Hg2InBr (Cmcm); r2SCAN+rVV10; energy of formation -0.35 eV per atom
Sn7SbO16 (Immm); r2SCANh; energy of formation -1.78 eV per atom
Cu16Cd7GaO32 (I-4); r2SCAN+U; energy of formation -0.86 eV per atom
Cu2CdSiS4 (Pmn21); HSE06+D3; energy of formation -0.65 eV per atom
RuBe3 (I4/mmm); r2SCAN; energy of formation -0.35 eV per atom
Gd3InO6 (Ia-3); r2SCAN+rVV10; energy of formation -3.27 eV per atom
Mg7NiSc16O32 (P-43m); r2SCAN0; energy of formation -3.58 eV per atom
NaTlS3 (Cmc21); r2SCAN+rVV10; energy of formation -0.48 eV per atom
Y4MgS2 (Cmcm); r2SCAN; energy of formation -1.31 eV per atom
Ca12Fe8Zr8Si3CO48 (I-4); r2SCAN+U; energy of formation -3.04 eV per atom
Zr15VO32 (P1); r2SCAN0; energy of formation -3.73 eV per atom
Ag2ZnZrSe4 (I-4), non-spin-polarized; r2SCANh; energy of formation -0.81 eV per atom
MnCo3Al4 (I4/mmm); r2SCAN; energy of formation -0.41 eV per atom
K2Hf3Se6 (C2/m); r2SCAN; energy of formation -1.56 eV per atom
Y2MgNi2 (Cmmm); r2SCAN; energy of formation -0.33 eV per atom
In3AsS2 (Immm); r2SCAN; energy of formation -0.49 eV per atom